Calculated properties

MnFePtCo (space group P4mm) / MACE-MPA-0 (machine-learned potential) / polycrystalline shear modulus in the Voigt-Reuss-Hill approximation 63.90 GPa / Hill-averaged Young's modulus 171.7 GPa / c11 265.7 GPa / c12 94.84 GPa / c13 182.3 GPa / c33 224.3 GPa
wurtzite BN, (11-20) biaxial strain, ε = -0.8% / vdW-DF-cx / hole effective mass (harmonic mean over directions) 0.694 mₑ / strain-induced change in total energy 2.523 meV/atom / mean in-plane stress (negative in compression) -8.592 GPa
Ge2HfSnO6 (space group P4/mmm) / DFT (PBE) / volume per atom 13.5 Å³/atom
F2 I2 Sn1 Sr1, free-standing 2D crystal, in the CaSnF2I2 lattice / DFT (LDA) / average nearest-neighbor distance 2.704 Å / thickness between the outermost atoms 6.181 Å / average Sr-site bond length (4 nearest neighbors) 2.422 Å
Te2 Zr1, free-standing 2D crystal / DFT (PBE) / work function 4.86 eV
Au1 I1 Te2 (space group Pmma), (010) biaxial strain, ε = +3% / PBE+D3 / strain-induced change in total energy 9.316 meV/atom / mean in-plane stress (negative in compression) 1.552 GPa
H2NiO2 (space group P-3m1), at 1 GPa / B3LYP / calculated bandgap energy 4.58 eV; vs measured: H2NiO2 (P-3m1): optical gap 3.7 eV (approximate, p-type, discharged electrode material, optical absorption)
Mo1 N2 Zr1 (space group P-6m2) / vdW-DF-cx / mean density of states in a window of roughly ±0.2 eV centred on E_F 0.399 states/eV per atom / mean Fermi speed 4.471 10⁵ m/s